DFT results

With PBE, we obtain for C1 Ge5 Si5 Sn1 (Cm, monoclinic) a ΔH_mix relative to SnSi5Ge6 (Cm) and SnSi5C6 (Cm) of 95.28 meV/atom.